- monoclinic Al$_2$Te$_2$BrI in #8: optPBE-vdW hole mass (harmonic mean over directions) 0.597 m_e, shear modulus (Hill average) 6.58 GPa, Young's modulus (Hill average) 16.62 GPa, Poisson's ratio (Hill average) 0.263
- rhombohedral Sr$_2$RbO$_6$At in #148: r²SCAN hole mass (harmonic mean over directions) 2.965 m_e
- rhombohedral ScNaSeTe in #160: mBEEF hole mass (harmonic mean over directions) 0.390 m_e
- Pb3S2BrCl in Cm: LDA hole mass (harmonic mean over directions) 0.449 m_e, highest zone-centre vibration of the computed cell 243.3 cm⁻¹, energy of mixing from Pb3S2Br2 and Pb3S2Cl2 in the C2/m structure 0.948 meV/atom
- tetragonal AuK$_2$H$_5$ in #107: r²SCAN (remark: doubtful) hole mass (harmonic mean over directions) 1.734 m_e
- Li2CdSnTeSe3 in Cm: TASK (remark: doubtful) hole mass (harmonic mean over directions) 0.605 m_e
- LiRhS2 in P-3m1: HLE17 hole mass (harmonic mean over directions) 1.561 m_e
- tetragonal Ga$_2$RbCsO$_4$ in #82: r²SCAN hole mass (harmonic mean over directions) 2.416 m_e
- trigonal LiGeP in #156: MS2 hole mass (harmonic mean over directions) 0.552 m_e
- orthorhombic Zn$_2$Cd$_2$MgS$_5$ in #44: mBJ hole mass (harmonic mean over directions) 0.794 m_e
- orthorhombic PdSrH$_4$ in #71: LDA hole mass (harmonic mean over directions) 0.645 m_e, shear modulus (Hill average) 19.59 GPa, Young's modulus (Hill average) 51.38 GPa, Poisson's ratio (Hill average) 0.311, longitudinal speed of sound in a polycrystal 3.853 km/s
- CsRbLi4Sb2 in Pmm2: PBEsol (remark: doubtful) hole mass (harmonic mean over directions) 0.343 m_e
- tetragonal ZnCaSSe in #115: PBEsol (remark: doubtful) hole mass (harmonic mean over directions) 1.294 m_e
- tetragonal Cs2TaOCl5 in #107: PBEsol hole mass (harmonic mean over directions) 1.806 m_e
- PbGeO4 in I41md: SCAN+rVV10 (remark: doubtful: the gap is so narrow that the bands may be inverted) hole mass (harmonic mean over directions) 1.500 m_e
- tetragonal Cs$_2$SeF$_2$Cl$_4$ in #139: WC hole mass (harmonic mean over directions) 1.887 m_e